crystal & symmetry & case & theory & remark & result \\
\hline
Fe2PtPdSiGe & P4mm & - & LAK & - & mean density of states in a window of roughly ±0.4 eV centred on EF 0.609 states/eV per atom; near-EF spin polarization -51.97 %; largest single-site spin moment (m_max) 2.538 μB \\
Hf2Ti6C5 & Cm & - & optPBE-vdW & - & mean density of states in a window of roughly ±0.4 eV centred on EF 0.510 states/eV per atom \\
ScPd5Te & P4/mmm & S substituting for Te, 1 in 4 & DFT (PBEsol) & - & mean density of states in a window of roughly ±0.4 eV centred on EF 0.367 states/eV per atom \\
TaVCrC2 & R3m & - & r2SCAN+rVV10 & - & mean density of states in a window of roughly ±0.4 eV centred on EF 0.655 states/eV per atom \\
La9In3O2 & P-3m1 & Sn substituting for In (site 2 of 2), substituted fraction x = 1/6 & DFT (PBEsol) & - & mean density of states in a window of roughly ±0.4 eV centred on EF 1.018 states/eV per atom \\
Sr2AuGe3 & Fmmm & Ag substituting for Au, substituted fraction x = 1/4 & DFT (PBEsol) & - & mean density of states in a window of roughly ±0.4 eV centred on EF 0.272 states/eV per atom \\
TaWSSe3 & P3m1 & Bi substituting for W (next to 6 Se), substituted fraction x = 1/6 & HSE06+D3(BJ) & - & mean density of states in a window of roughly ±0.4 eV centred on EF 0.349 states/eV per atom \\
Au & Im-3m & - & optB86b-vdW & - & mean density of states in a window of roughly ±0.4 eV centred on EF 0.284 states/eV per atom \\
Mg5AgZn2 & I4/mcm & - & DFT-LDA & - & mean density of states in a window of roughly ±0.4 eV centred on EF 0.313 states/eV per atom \\
Ti2Pd2Au2InAl & P-4m2 & neutral missing Al atom, 32-site supercell & HISS & doubtful: the average over energy may be far from the value at the Fermi level itself, and can even change the other way & mean density of states in a window of roughly ±0.4 eV centred on EF 0.421 states/eV per atom \\
Hf5GaSb3 & P63/mcm & Bi substituting for Sb, substituted fraction x = 1/12 & r2SCAN meta-GGA & - & mean density of states in a window of roughly ±0.4 eV centred on EF 0.379 states/eV per atom \\
La2CrAl3 & P63/mmc & - & HSE06 hybrid DFT & - & mean density of states in a window of roughly ±0.4 eV centred on EF 0.453 states/eV per atom; near-EF spin polarization 15.02 %; largest single-site spin moment (m_max) 3.970 μB \\
Ba2Ga3Sn5 & C222 & Pb substituting for Sn (site 1 of 4), substituted fraction x = 1/15 & HSE06 hybrid DFT & - & mean density of states in a window of roughly ±0.4 eV centred on EF 0.354 states/eV per atom \\
CrAu5 & Cmmm & - & HSE06 hybrid DFT & - & mean density of states in a window of roughly ±0.4 eV centred on EF 0.244 states/eV per atom; largest single-site spin moment (m_max) 4.054 μB \\
Zr4CN3 & P-1 & P substituting for C, substituted fraction x = 1/4 & DFT (PBEsol) & - & mean density of states in a window of roughly ±0.4 eV centred on EF 0.303 states/eV per atom \\
PtAg5 & Pm & - & vdW-DF & - & mean density of states in a window of roughly ±0.4 eV centred on EF 0.299 states/eV per atom \\
TiCu4 & I4/m & - & HSE06 hybrid DFT & - & mean density of states in a window of roughly ±0.4 eV centred on EF 0.395 states/eV per atom \\
Ta10Ge7 & P-31m & - & r2SCAN meta-GGA & - & mean density of states in a window of roughly ±0.4 eV centred on EF 0.435 states/eV per atom \\
NiAu3 & P4/mmm & neutral C interstitial, 32-site supercell & HSE06 hybrid DFT & doubtful: the average over energy may be far from the value at the Fermi level itself, and can even change the other way & mean density of states in a window of roughly ±0.4 eV centred on EF 0.332 states/eV per atom \\
Mg2Zn3Ga4 & Fmmm & - & HSE06 hybrid DFT & - & mean density of states in a window of roughly ±0.4 eV centred on EF 0.312 states/eV per atom \\
Cr3Si-type Mo3Pt & - & Sc substituting for Mo, substituted fraction x = 1/24 & HSE06 hybrid DFT & - & mean density of states in a window of roughly ±0.4 eV centred on EF 0.766 states/eV per atom \\
Rh6B2Sn3Bi2 & P-62m & - & HISS & - & mean density of states in a window of roughly ±0.4 eV centred on EF 0.310 states/eV per atom \\
Mn2FePd3Ni6 & Amm2 & neutral missing Ni atom (next to 2 Fe, 2 Mn, 4 Ni and 4 Pd), 24-site supercell & DFT (PBEsol) & - & mean density of states in a window of roughly ±0.4 eV centred on EF 0.968 states/eV per atom; near-EF spin polarization -9.29 %; net spin magnetic moment per cell 28.57 μB; largest single-site spin moment (m_max) 3.562 μB \\
Cu5Sn & F-43m & - & LAK & - & mean density of states in a window of roughly ±0.4 eV centred on EF 0.374 states/eV per atom \\
Pt2In3 & P-3m1 & Ag substituting for Pt, 16.7% Ag doping & r2SCAN+SOC & - & mean density of states in a window of roughly ±0.4 eV centred on EF 0.241 states/eV per atom \\
TaMo4S10 & Cm & - & rVV10 & - & mean density of states in a window of roughly ±0.4 eV centred on EF 0.254 states/eV per atom \\
La4Ge3 & I-43d & Bi substituting for Ge, substituted fraction x = 1/12 & HSE12 & doubtful & mean density of states in a window of roughly ±0.4 eV centred on EF 0.431 states/eV per atom \\
half-Heusler MgCuSb & F-43m & - & r2SCAN meta-GGA & - & mean density of states in a window of roughly ±0.4 eV centred on EF 0.110 states/eV per atom \\
NiAuSn8Sb10 & Cmmm & - & r2SCAN+rVV10 & - & mean density of states in a window of roughly ±0.4 eV centred on EF 0.521 states/eV per atom \\
ZrPt6Zn5 & C2/m & neutral missing Zn atom (site 1 of 3), 36-site supercell & HSE06 hybrid DFT & doubtful & mean density of states in a window of roughly ±0.4 eV centred on EF 0.201 states/eV per atom \\
CaCu2Zn3 & P6/mmm & - & r2SCAN-L & - & mean density of states in a window of roughly ±0.4 eV centred on EF 0.437 states/eV per atom \\
PtAlO4 & I41md & S substituting for O (next to 2 Al and 1 Pt), 1 in 16 & r2SCAN meta-GGA & - & mean density of states in a window of roughly ±0.4 eV centred on EF 0.418 states/eV per atom \\